Calculated properties

Formula, Symmetry, Functional, Computed band gap [eV]
K₃GdF₆, #14, BLYP, 4.44